DFT results

r2SCAN + a Boltzmann size-effect model gives tetragonal Sc3MgRu2 (space group P4/mmm) ((001) top surface, current in that plane and perpendicular to [100], single crystal with fully diffuse surfaces) (remark: not checked against measurements; its bulk resistivity comes from a calculation that missed its lab check) a thin-film resistivity at 295 K and 5 nm thickness of 17.5 μΩ cm, a thin-film resistivity at 295 K and 10 nm thickness of 15.4 μΩ cm and a thin-film resistivity at 295 K and 20 nm thickness of 14.0 μΩ cm. r2SCAN + a Boltzmann size-effect model gives cubic Ir2P (space group Fm-3m) ((110) top surface, current in that plane and perpendicular to [1-10], single crystal with fully diffuse surfaces) (remark: not checked against measurements; its bulk resistivity comes from a calculation that missed its lab check; the lattice has imaginary phonons at 295 K in one or more functionals) a thin-film resistivity at 295 K and 5 nm thickness of 9.93 μΩ cm, a thin-film resistivity at 295 K and 10 nm thickness of 7.13 μΩ cm and a thin-film resistivity at 295 K and 20 nm thickness of 5.51 μΩ cm. r2SCAN + a Boltzmann size-effect model gives YNi4B (space group P6/mmm) ((10-11) top surface, current along [-12-10], single crystal with fully diffuse surfaces) (remark: not checked against measurements; its bulk resistivity comes from a calculation that missed its lab check) a thin-film resistivity at 295 K and 5 nm thickness of 50.2 μΩ cm, a thin-film resistivity at 295 K and 10 nm thickness of 39.8 μΩ cm and a thin-film resistivity at 295 K and 20 nm thickness of 34.1 μΩ cm. r2SCAN + a Boltzmann size-effect model gives tetragonal Ru2Al3 (space group I4/mmm) ((111) top surface, current in that plane and perpendicular to [1-10], single crystal with fully diffuse surfaces) (remark: not checked against measurements; its bulk resistivity comes from a calculation that missed its lab check) a thin-film resistivity at 295 K and 5 nm thickness of 55.2 μΩ cm, a thin-film resistivity at 295 K and 10 nm thickness of 38.9 μΩ cm and a thin-film resistivity at 295 K and 20 nm thickness of 29.9 μΩ cm. r2SCAN + a Boltzmann size-effect model predicts that V2GaC (space group P63/mmc) (averaged over orientations, single crystal with fully diffuse surfaces) (remark: not checked against measurements; its bulk resistivity comes from a calculation that missed its lab check) has a thin-film resistivity at 295 K and 5 nm thickness of 39.1 μΩ cm, a thin-film resistivity at 295 K and 10 nm thickness of 32.3 μΩ cm, a thin-film resistivity at 295 K and 20 nm thickness of 28.8 μΩ cm and a thin-film resistivity at 295 K and 50 nm thickness of 26.9 μΩ cm. r2SCAN + a Boltzmann size-effect model gives L10 PtCd ((111) top surface, current along [1-10], single crystal with fully diffuse surfaces) (remark: not checked against measurements; its bulk resistivity comes from a calculation that missed its lab check) a thin-film resistivity at 295 K and 5 nm thickness of 13.6 μΩ cm, a thin-film resistivity at 295 K and 10 nm thickness of 9.49 μΩ cm and a thin-film resistivity at 295 K and 20 nm thickness of 7.12 μΩ cm. r2SCAN + a Boltzmann size-effect model gives TiN ((110) top surface, current in that plane and perpendicular to [1-10], single crystal with fully diffuse surfaces) (remark: not checked against measurements; its bulk resistivity comes from a calculation that missed its lab check) a thin-film resistivity at 295 K and 5 nm thickness of 20.4 μΩ cm, a thin-film resistivity at 295 K and 10 nm thickness of 18.3 μΩ cm and a thin-film resistivity at 295 K and 20 nm thickness of 17.3 μΩ cm. RPBE + a Boltzmann size-effect model predicts that hexagonal LuNi4B (space group P6/mmm) (averaged over orientations, single crystal with fully diffuse surfaces) (remark: not checked against measurements; its bulk resistivity comes from a calculation that missed its lab check) has a thin-film resistivity at 295 K and 5 nm thickness of 41.5 μΩ cm, a thin-film resistivity at 295 K and 10 nm thickness of 31.7 μΩ cm, a thin-film resistivity at 295 K and 20 nm thickness of 26.4 μΩ cm and a thin-film resistivity at 295 K and 50 nm thickness of 23.3 μΩ cm. r2SCAN + a Boltzmann size-effect model gives δ-Ni5Ga3 ((001) top surface, current along [110], single crystal with fully diffuse surfaces, with the a axis shorter than b) (remark: not checked against measurements; its bulk resistivity comes from a calculation that missed its lab check) a thin-film resistivity at 295 K and 5 nm thickness of 27.7 μΩ cm, a thin-film resistivity at 295 K and 10 nm thickness of 21.0 μΩ cm and a thin-film resistivity at 295 K and 20 nm thickness of 17.4 μΩ cm. r2SCAN + a Boltzmann size-effect model gives L12 Al3Zr ((110) top surface, current in that plane and perpendicular to [001], single crystal with fully diffuse surfaces) (remark: not checked against measurements; its bulk resistivity comes from a calculation that missed its lab check) a thin-film resistivity at 295 K and 5 nm thickness of 17.9 μΩ cm, a thin-film resistivity at 295 K and 10 nm thickness of 14.0 μΩ cm and a thin-film resistivity at 295 K and 20 nm thickness of 11.8 μΩ cm. r2SCAN + a Boltzmann size-effect model gives orthorhombic Ni3Sn (space group Pmmn) ((001) top surface, current in that plane and perpendicular to [100], single crystal with fully diffuse surfaces, with the a axis shorter than b) (remark: not checked against measurements; its bulk resistivity comes from a calculation that missed its lab check) a thin-film resistivity at 295 K and 5 nm thickness of 22.3 μΩ cm, a thin-film resistivity at 295 K and 10 nm thickness of 16.6 μΩ cm and a thin-film resistivity at 295 K and 20 nm thickness of 13.1 μΩ cm. r2SCAN + a Boltzmann size-effect model predicts that Al ((111) top surface, current along [10-1], single crystal with fully diffuse surfaces) has a thin-film resistivity at 295 K and 5 nm thickness of 6.97 μΩ cm, a thin-film resistivity at 295 K and 10 nm thickness of 4.66 μΩ cm and a thin-film resistivity at 295 K and 20 nm thickness of 3.41 μΩ cm. r2SCAN + a Boltzmann size-effect model gives tetragonal YAu2Si2 (space group I4/mmm) ((100) top surface, current in that plane and perpendicular to [010], single crystal with fully diffuse surfaces) (remark: not checked against measurements; its bulk resistivity comes from a calculation that missed its lab check) a thin-film resistivity at 295 K and 5 nm thickness of 30.9 μΩ cm, a thin-film resistivity at 295 K and 10 nm thickness of 24.5 μΩ cm and a thin-film resistivity at 295 K and 20 nm thickness of 21.0 μΩ cm. r2SCAN + a Boltzmann size-effect model predicts that LuRu (space group Pm-3m) ((001) top surface, current along [100], single crystal with fully diffuse surfaces) (remark: not checked against measurements; its bulk resistivity comes from a calculation that missed its lab check) has a thin-film resistivity at 295 K and 5 nm thickness of 11.4 μΩ cm, a thin-film resistivity at 295 K and 10 nm thickness of 9.24 μΩ cm and a thin-film resistivity at 295 K and 20 nm thickness of 8.08 μΩ cm. r2SCAN + a Boltzmann size-effect model gives delta-HfN ((110) top surface, current along [1-10], single crystal with fully diffuse surfaces) (remark: not checked against measurements; its bulk resistivity comes from a calculation that missed its lab check) a thin-film resistivity at 295 K and 5 nm thickness of 23.3 μΩ cm, a thin-film resistivity at 295 K and 10 nm thickness of 19.0 μΩ cm and a thin-film resistivity at 295 K and 20 nm thickness of 17.0 μΩ cm. r2SCAN + a Boltzmann size-effect model predicts that hexagonal ScOs2 (space group P6_3/mmc) ((11-20) top surface, current in that plane and perpendicular to [0001], single crystal with fully diffuse surfaces) (remark: not checked against measurements; its bulk resistivity comes from a calculation that missed its lab check; the mean free path is too short for Boltzmann transport to be reliable) has a thin-film resistivity at 295 K and 5 nm thickness of 122 μΩ cm, a thin-film resistivity at 295 K and 10 nm thickness of 112 μΩ cm and a thin-film resistivity at 295 K and 20 nm thickness of 108 μΩ cm. r2SCAN + a Boltzmann size-effect model predicts that Ca2MgPd2 (space group Immm) ((111) top surface, current along [1-10], single crystal with fully diffuse surfaces) (remark: not checked against measurements; its bulk resistivity comes from a calculation that missed its lab check) has a thin-film resistivity at 295 K and 5 nm thickness of 22.3 μΩ cm, a thin-film resistivity at 295 K and 10 nm thickness of 14.9 μΩ cm and a thin-film resistivity at 295 K and 20 nm thickness of 10.9 μΩ cm. r2SCAN + a Boltzmann size-effect model gives B2 AuZn ((001) top surface, current in that plane and perpendicular to [100], single crystal with fully diffuse surfaces) (remark: not checked against measurements; its bulk resistivity comes from a calculation that missed its lab check; the phonons aren't converged; the lattice has imaginary phonons at 295 K in one or more functionals) a thin-film resistivity at 295 K and 5 nm thickness of 21.1 μΩ cm, a thin-film resistivity at 295 K and 10 nm thickness of 15.9 μΩ cm and a thin-film resistivity at 295 K and 20 nm thickness of 13.1 μΩ cm. r2SCAN + a Boltzmann size-effect model gives Cu2Cd Laves phase (space group P6_3/mmc) ((0001) top surface, current in that plane and perpendicular to [11-20], single crystal with fully diffuse surfaces) (remark: not checked against measurements; its bulk resistivity comes from a calculation that missed its lab check) a thin-film resistivity at 295 K and 5 nm thickness of 11.7 μΩ cm, a thin-film resistivity at 295 K and 10 nm thickness of 9.15 μΩ cm and a thin-film resistivity at 295 K and 20 nm thickness of 7.74 μΩ cm. r2SCAN + a Boltzmann size-effect model predicts that WAlB MAB phase ((010) top surface, current along [001], single crystal with fully diffuse surfaces) (remark: not checked against measurements; its bulk resistivity comes from a calculation that missed its lab check) has a thin-film resistivity at 295 K and 5 nm thickness of 32.1 μΩ cm, a thin-film resistivity at 295 K and 10 nm thickness of 26.4 μΩ cm and a thin-film resistivity at 295 K and 20 nm thickness of 23.4 μΩ cm. r2SCAN + a Boltzmann size-effect model predicts that fcc Ca (space group Fm-3m) ((110) top surface, current in that plane and perpendicular to [1-10], single crystal with fully diffuse surfaces) has a thin-film resistivity at 295 K and 5 nm thickness of 18.7 μΩ cm, a thin-film resistivity at 295 K and 10 nm thickness of 12.9 μΩ cm and a thin-film resistivity at 295 K and 20 nm thickness of 9.61 μΩ cm. r2SCAN + a Boltzmann size-effect model gives epsilon-Au3In ((011) top surface, current in that plane and perpendicular to [100], single crystal with fully diffuse surfaces, with the a axis shorter than b) (remark: not checked against measurements; its bulk resistivity comes from a calculation that missed its lab check) a thin-film resistivity at 295 K and 5 nm thickness of 21.6 μΩ cm, a thin-film resistivity at 295 K and 10 nm thickness of 16.9 μΩ cm and a thin-film resistivity at 295 K and 20 nm thickness of 14.5 μΩ cm. r2SCAN + a Boltzmann size-effect model predicts that orthorhombic ZrIr (space group Cmcm) ((011) top surface, current in that plane and perpendicular to [100], single crystal with fully diffuse surfaces) (remark: not checked against measurements; its bulk resistivity comes from a calculation that missed its lab check) has a thin-film resistivity at 295 K and 5 nm thickness of 92.9 μΩ cm, a thin-film resistivity at 295 K and 10 nm thickness of 68.6 μΩ cm and a thin-film resistivity at 295 K and 20 nm thickness of 54.9 μΩ cm. r2SCAN with spin–orbit coupling + a Boltzmann size-effect model predicts that tetragonal HfNi2Si2 (space group I4/mmm) (averaged over orientations, single crystal with fully diffuse surfaces) (remark: not checked against measurements; its bulk resistivity comes from a calculation that missed its lab check) has a thin-film resistivity at 295 K and 5 nm thickness of 23.5 μΩ cm, a thin-film resistivity at 295 K and 10 nm thickness of 18.4 μΩ cm, a thin-film resistivity at 295 K and 20 nm thickness of 15.7 μΩ cm and a thin-film resistivity at 295 K and 50 nm thickness of 14.1 μΩ cm.